Computed values

Ru (Fm-3m) by DFT-PBE => DOS within ~0.4 eV of E_F 1.121 states/eV per atom
TaWO4 (P-421m) by DFT-PBEsol => DOS within ~0.4 eV of E_F 0.377 states/eV per atom
Fe3CoPt3Ni5 (Pmm2) by optB86b-vdW => DOS within ~0.4 eV of E_F 0.922 states/eV per atom, near-E_F spin polarization -50.35 %, largest single-site spin moment (m_max) 2.928 Bohr magnetons
TaMo3S8 (Imm2), biaxially strained by -2.25% in the (010) plane by r2SCAN+D3(BJ) => DOS within ~0.4 eV of E_F 0.260 states/eV per atom, E(ε) − E(0) 17.38 meV per atom, mean in-plane normal stress in the tension-positive convention -6.843 GPa
Mn2CoNi (Pmmm), (100) in-plane biaxial strain of +2.25%, no out-of-plane cell relaxation by WC => DOS within ~0.4 eV of E_F 1.299 states/eV per atom, near-E_F spin polarization -19.38 %, largest single-site spin moment (m_max) 2.683 Bohr magnetons
Fe2GaO4 (Imma) by DFT-PBEsol (remark: doubtful) => DOS within ~0.4 eV of E_F 0.522 states/eV per atom, near-E_F spin polarization 11.31 %
SiC (Pmm2), biaxially strained by +3% in the (100) plane by DFT-PBEsol => DOS within ~0.4 eV of E_F 0.148 states/eV per atom, mean in-plane normal stress in the tension-positive convention 11.75 GPa
HfIr3Rh3As4 (Amm2), (100) in-plane biaxial strain of +2%, no out-of-plane cell relaxation by DFT (r2SCAN) => DOS within ~0.4 eV of E_F 0.500 states/eV per atom
WTi2VO8 (Pm) by DFT (LDA) => DOS within ~0.4 eV of E_F 0.386 states/eV per atom, near-E_F spin polarization 35.97 %, largest single-site spin moment (m_max) 1.412 Bohr magnetons
WMo2N3 (P-3m1) by DFT (r2SCAN) => DOS within ~0.4 eV of E_F 0.435 states/eV per atom
Te (C2/m) by DFT-PBEsol (remark: doubtful: the k-mesh, or the interpolation on it, may be too coarse) => DOS within ~0.4 eV of E_F 0.450 states/eV per atom
NbTi3O8 (P2/m), biaxially strained by -1% in the (010) plane by DFT-PBE (remark: doubtful) => DOS within ~0.4 eV of E_F 0.355 states/eV per atom
delta-MoN (P63mc), +3.6% [0001] uniaxial strain by DFT (r2SCAN) => DOS within ~0.4 eV of E_F 0.423 states/eV per atom
HfWO4 (Pc) by BLYP (remark: doubtful: the average over energy may be far from the value at the Fermi level itself, and can even change the other way) => DOS within ~0.4 eV of E_F 0.358 states/eV per atom
In3Li5O4 (P2) by DFT (r2SCAN) => DOS within ~0.4 eV of E_F 0.120 states/eV per atom
TaCuAl (Amm2) by DFT (r2SCAN) => DOS within ~0.4 eV of E_F 0.522 states/eV per atom
TaCo4Al (P-3m1), non-spin-polarized by DFT (LDA) => DOS within ~0.4 eV of E_F 1.321 states/eV per atom
VTi3O8 (C222), lattice parameters set to NbTi3O8 values by DFT (LDA) (remark: doubtful) => DOS within ~0.4 eV of E_F 0.303 states/eV per atom, near-E_F spin polarization 80.04 %
MnTe (Cmcm), -3% [010] uniaxial strain by DFT-PBE => DOS within ~0.4 eV of E_F 0.676 states/eV per atom, largest single-site spin moment (m_max) 3.590 Bohr magnetons; vs observed: unstrained MnTe (NiAs type, P63/mmc): ordered moment 5 μB (for Mn)
Fe3CoB4 (C222) by DFT-PBEsol => DOS within ~0.4 eV of E_F 0.721 states/eV per atom, near-E_F spin polarization -55.47 %, largest single-site spin moment (m_max) 1.435 Bohr magnetons, E − E(Imm2 ordering) 10.12 meV per atom
V3TaNb2C6 (P-6) by DFT (r2SCAN) => DOS within ~0.4 eV of E_F 0.464 states/eV per atom
Hf3NbO8 (P2/m) by DFT (r2SCAN) (remark: doubtful) => DOS within ~0.4 eV of E_F 0.236 states/eV per atom
ordered Hf0.2Ti0.8Se2 (P-3m1), biaxially strained by +1.5% in the (0001) plane by PBE+D3(BJ) => DOS within ~0.4 eV of E_F 0.294 states/eV per atom, E(ε) − E(0) 3.730 meV per atom, mean in-plane normal stress in the tension-positive convention 1.948 GPa
Mo2Si5C7 (R3m) by GFN1-xTB (tight binding) => DOS within ~0.4 eV of E_F 0.402 states/eV per atom